With r²SCAN+rVV10, we obtain for C₈H₁₀O₈P₂U (space group P2₁/c) a mean Bader charge (U) of 3.15 e, a mean Bader charge (H) of 0.19 e, a mean Bader charge (C) of -0.21 e, a mean Bader charge (P) of 3.66 e and a mean Bader charge (O) of -1.34 e.
Calculations on GaIr₂Ca₂Ge₃ (space group Cm) with DFT-r2SCAN yield a mean Bader charge (Ca) of 1.39 e, a mean Bader charge (Ir) of -1.38 e, a mean Bader charge (Ga) of 0.17 e and a mean Bader charge (Ge) of -0.06 e.
With DFT-r2SCAN, we obtain for PrNi2As2 (space group P4/nmm) a mean Bader charge (Pr) of 1.60 e, a mean Bader charge (Ni) of -0.15 e and a mean Bader charge (As) of -0.65 e.
With DFT-r2SCAN, we obtain for GaHfNi₂ (space group P6₃/mmc) a mean Bader charge (Ni) of -0.86 e, a mean Bader charge (Hf) of 1.70 e and a mean Bader charge (Ga) of 0.01 e.
Calculations on Pt₇Ti₃ (space group C2/m) with DFT-r2SCAN yield a mean Bader charge (Ti) of 1.65 e and a mean Bader charge (Pt) of -0.71 e.
With r²SCAN+rVV10, we obtain for CdRbSb (space group P6₃/mmc) a mean Bader charge (Rb) of 0.75 e, a mean Bader charge (Cd) of 0.16 e and a mean Bader charge (Sb) of -0.92 e.
Calculations on Ruddlesden-Popper SnBa₂O₄ with DFT-r2SCAN yield a mean Bader charge (Ba) of 1.55 e, a mean Bader charge (Sn) of 2.52 e and a mean Bader charge (O) of -1.41 e.
Calculations on Ag₃CuPd₁₂ (space group P4/mmm) with DFT-r2SCAN yield a mean Bader charge (Pd) of -0.07 e, a mean Bader charge (Cu) of 0.32 e and a mean Bader charge (Ag) of 0.16 e.
With DFT-r2SCAN, we obtain for In₃RhCa₃Ge₂ (space group P-62m) a mean Bader charge (Ca) of 1.36 e, a mean Bader charge (Rh) of -1.28 e, a mean Bader charge (In) of 0.00 e and a mean Bader charge (Ge) of -1.41 e.
Calculations on ZnIr₂Mg₂ (space group Immm) with DFT-r2SCAN yield a mean Bader charge (Mg) of 1.61 e, a mean Bader charge (Ir) of -1.72 e and a mean Bader charge (Zn) of 0.22 e.
Calculations on V₃Ti₂Si₄ (space group P2₁/c) with DFT-r2SCAN yield a mean Bader charge (Ti) of 1.32 e, a mean Bader charge (V) of 0.80 e and a mean Bader charge (Si) of -1.26 e.
Calculations on Ga₂In₂Zn (space group R-3m) with DFT-r2SCAN yield a mean Bader charge (Zn) of 0.04 e, a mean Bader charge (In) of 0.07 e and a mean Bader charge (Ga) of -0.09 e.
With DFT-r2SCAN, we obtain for Ag₂Sr₈Si (space group Cm) a mean Bader charge (Sr) of 0.95 e, a mean Bader charge (Ag) of -2.47 e and a mean Bader charge (Si) of -2.67 e.
Calculations on GaAu₅Ag₄ (space group P-1) with DFT-r2SCAN yield a mean Bader charge (Ag) of 0.20 e, a mean Bader charge (Au) of -0.29 e and a mean Bader charge (Ga) of 0.61 e.
Calculations on CuCrMg₁₄ (space group Amm2) with DFT-r2SCAN yield a mean Bader charge (Cr) of -3.22 e and a mean Bader charge (Cu) of -3.32 e.
Calculations on InTaRh₂ (space group Pmmm) with DFT-r2SCAN yield a mean Bader charge (Rh) of -0.92 e, a mean Bader charge (Ta) of 1.36 e and a mean Bader charge (In) of 0.48 e.
Calculations on Mn₂YbSi₂ (space group I4/mmm) with DFT-r2SCAN yield a mean Bader charge (Yb) of 1.44 e, a mean Bader charge (Mn) of 0.32 e and a mean Bader charge (Si) of -1.04 e.
Calculations on Ti₂NaCs₃Cl₉ (space group C2/m) with r²SCAN+U+rVV10 yield a mean Bader charge (Cs) of 0.87 e, a mean Bader charge (Na) of 0.88 e, a mean Bader charge (Ti) of 1.76 e and a mean Bader charge (Cl) of -0.78 e.
With r²SCAN+rVV10, we obtain for C₁₈H₁₆S₂ (space group P-1) a mean Bader charge (C) of -0.05 e, a mean Bader charge (H) of 0.03 e and a mean Bader charge (S) of 0.19 e.
With DFT-r2SCAN, we obtain for LaMgMnGe2 (space group I-4m2) a mean Bader charge (La) of 1.45 e, a mean Bader charge (Mg) of 1.55 e, a mean Bader charge (Mn) of 0.27 e and a mean Bader charge (Ge) of -1.64 e.
Calculations on Pd₁₂Fe₃Cr (space group P4/mmm) with DFT-r2SCAN yield a mean Bader charge (Cr) of 1.00 e, a mean Bader charge (Fe) of 0.84 e and a mean Bader charge (Pd) of -0.29 e.
With r²SCAN+rVV10, we obtain for SnLa₄Sb₂ (space group I-42d) a mean Bader charge (La) of 1.33 e, a mean Bader charge (Sn) of -1.83 e and a mean Bader charge (Sb) of -1.74 e.
With DFT-r2SCAN, we obtain for Y2Pt3Zn (space group Fmmm) a mean Bader charge (Y) of 1.84 e, a mean Bader charge (Pt) of -1.26 e and a mean Bader charge (Zn) of 0.08 e.
With DFT-r2SCAN, we obtain for MnCrMoTi (space group F-43m) a mean Bader charge (Ti) of 1.20 e, a mean Bader charge (Mo) of -0.41 e, a mean Bader charge (Cr) of -0.15 e and a mean Bader charge (Mn) of -0.64 e.